Computed values

Ni2InAs [Pmmn], pair: As In | PET-OMATPES scaled to r2SCAN, in a cluster expansion on structures that the potential relaxed and DFT didn't | order–disorder temperature TOD from a cluster expansion fitted to ML-potential energies and scaled to DFT: 1770 K | T for full site disorder (MLIP-based CE, DFT-scaled): 1860 K | proportion of anti-site defects at 1000 K (MLIP-based CE, DFT-scaled): 0.6 % | ordering energy from an MLIP-based cluster expansion, scaled to DFT: 57 meV atom⁻¹